First-principles data

Rb₃CdH₅ (No. 140), biaxially strained by +2.4% in the (001) plane, cell otherwise fixed | DFT-PBEsol | static k value: 11
Ag2Al2S3O (Pc) | DFT-PBEsol | static k value: 9
Cs₂InCl₅ (No. 107) | DFT-PBEsol | static k value: 7
KNa2MgH5 (Immm) | DFT-PBEsol | static k value: 10
Cs₂PtI₂Br₂ (No. 25) | DFT (r2SCAN) | static k value: 5
Li2GeF6 (P-31m) | DFT-PBEsol | static k value: 8
ScBa2TaO6 (Amm2) | DFT-PBEsol (remark: doubtful) | static k value: 97
K4SeSO6 (P3m1), -2% biaxial strain in the (0001) plane | r2SCAN+D3(BJ) | static k value: 7
CsBaCO₃F (No. 187) | r2SCAN+D4 | static k value: 8
NaGaSe₂ (No. 122) | DFT-PBEsol | static k value: 9
Cs₃KAu₂AsP (No. 6) | DFT (r2SCAN) (remark: doubtful) | static k value: 13
K₂Mg₂PSb (No. 99) | DFT-PBEsol (remark: doubtful) | static k value: 12